Calculated properties

Ti2NbB4 (space group Immm), neutral Nb vacancy, 35-atom cell, from the pure elements by HSE06 (remark: doubtful: it includes the strain energy of another functional's geometry) -> defect formation energy 5.83 eV
monoclinic Cd1 Se4 Te1 Zn4 (space group Cm, monoclinic), neutral interstitial Li, 30-atom cell, chemical potentials of the pure elements by PBEsol -> defect formation energy -0.03 eV
monoclinic C5 Nb2 Ta1 V2 (space group C2/m, monoclinic), neutral C monovacancy (next to 2 Nb and 4 V), 30-atom cell, chemical potentials of the pure elements by PBEsol -> defect formation energy -0.31 eV
tetragonal Al1 In1 Li2 Se4 (space group I-42m, tetragonal), neutral In monovacancy, 40-atom cell, chemical potentials of the pure elements by PET-OMat-S (machine-learned potential) -> defect formation energy 4.15 eV
trigonal Hf4 S2 Se8 Zr1 (space group P3m1, trigonal), neutral Se monovacancy (site 5 of 8), 45-atom cell, chemical potentials of the pure elements by PET-OMat-S+D3(BJ) (machine-learned potential) -> defect formation energy 3.11 eV
monoclinic Mo3 Se7 Ta1 Te1 (space group Cm, monoclinic), neutral Se monovacancy (site 3 of 7), 24-atom cell, chemical potentials of the pure elements by mBEEF (remark: doubtful: it includes the strain energy of another functional's geometry) -> defect formation energy 2.65 eV
monoclinic Al1 Ga1 In6 N8 (space group Pm, monoclinic), neutral interstitial N, 32-atom cell, chemical potentials of the pure elements by vdW-DF2 (remark: doubtful: it includes the strain energy of another functional's geometry) -> defect formation energy 3.25 eV
tetragonal Ba1 Ge2 Ni1 Ru1 (space group I-4m2, tetragonal), neutral Ge-on-Ni antisite defect, 25-atom cell, chemical potentials of the pure elements by PBEsol -> defect formation energy 1.60 eV
rhombohedral Al4 Co2 Rh1 (space group R-3m, rhombohedral), neutral interstitial Al, 28-atom cell, chemical potentials of the pure elements by r2SCAN -> defect formation energy -1.01 eV
monoclinic Bi1 Sc4 Se1 Te2 (space group P2/m, monoclinic), neutral interstitial B, 32-atom cell, chemical potentials of the pure elements by r2SCAN+SOC (remark: doubtful: it includes the strain energy of another functional's geometry) -> defect formation energy 2.31 eV
RuOsTe4 (space group P2/m), neutral Os interstitial, 24-atom cell, from the pure elements by LDA (remark: doubtful: it includes the strain energy of another functional's geometry) -> defect formation energy 2.74 eV
tetragonal Al1 Cu2 Ti3 (space group P4/mmm, tetragonal), neutral Ti-on-Al antisite defect, 24-atom cell, chemical potentials of the pure elements by r2SCAN -> defect formation energy 1.01 eV
triclinic Al7 Co5 Ni2 (space group P-1, triclinic), neutral Al-on-Co antisite defect (site 1 of 3), 28-atom cell, chemical potentials of the pure elements by r2SCAN+rVV10 (remark: doubtful: it includes the strain energy of another functional's geometry) -> defect formation energy 1.33 eV
monoclinic Ag2 Cd1 S2 Se2 Sn1 (space group C2, monoclinic), neutral interstitial Sn, 32-atom cell, chemical potentials of the pure elements by HSE06 (remark: doubtful: it includes the strain energy of another functional's geometry) -> defect formation energy 1.73 eV
tetragonal Ni6 Ru1 Zn1 (space group P4/mmm, tetragonal), neutral Ru-on-Zn antisite defect, 32-atom cell, chemical potentials of the pure elements by PET-OMat-S (machine-learned potential) -> defect formation energy 1.28 eV
tetragonal Pt9 Ti2 Zr1 (space group P4/mmm, tetragonal), neutral Pt-on-Ti antisite defect, 24-atom cell, chemical potentials of the pure elements by SevenNet-l3i5 (machine-learned potential) -> defect formation energy 3.13 eV
tetragonal Bi2 Cs2 Lu2 S1 (space group I4/mmm, tetragonal), neutral Bi monovacancy, 35-atom cell, chemical potentials of the pure elements by r2SCAN+SOC -> defect formation energy 2.68 eV
TaMoSSe3 (space group P3m1), neutral Ta vacancy (next to 3 S and 3 Se), 48-atom cell, from the pure elements by rVV10 -> defect formation energy 3.64 eV
cubic Rh1 V15 (space group Pm-3m, cubic), neutral vanadium monovacancy (site 1 of 4), 32-atom supercell, Rh-rich conditions by optB88-vdW (remark: doubtful: it includes the strain energy of another functional's geometry) -> defect formation energy 2.48 eV
monoclinic Cd1 Mg3 O6 Sn2 (space group Pm, monoclinic), neutral O monovacancy (site 4 of 6), 24-atom cell, chemical potentials of the pure elements by MS1 (remark: doubtful: it includes the strain energy of another functional's geometry) -> defect formation energy 4.86 eV
rhombohedral Bi1 P1 Sc2 (space group R3m, rhombohedral), neutral interstitial Bi, 28-atom cell, chemical potentials of the pure elements by HSE06 (remark: doubtful: it includes the strain energy of another functional's geometry) -> defect formation energy 1.09 eV
monoclinic Se4 Te3 (space group C2/m, monoclinic), neutral Se monovacancy (3-fold site), 35-atom supercell, Te-rich conditions by rev-vdW-DF2 (remark: doubtful: it includes the strain energy of another functional's geometry) -> defect formation energy 1.36 eV
orthorhombic Sn1 Zn2 Zr5 (space group Fmmm, orthorhombic), neutral Zr monovacancy (11-fold site), 32-atom cell, chemical potentials of the pure elements by LDA (remark: doubtful: it includes the strain energy of another functional's geometry) -> defect formation energy 2.66 eV
monoclinic Ag1 Au3 Sr2 (space group Cm, monoclinic), neutral Sr monovacancy (site 2 of 2), 24-atom cell, chemical potentials of the pure elements by r2SCAN+SOC (remark: doubtful: it includes the strain energy of another functional's geometry) -> defect formation energy 3.08 eV